DFT results

Task: estimate the GGA-PBE result for VPtS2Se2 (Pm).
Answer: magnetic moment per atom 0.16 μB per atom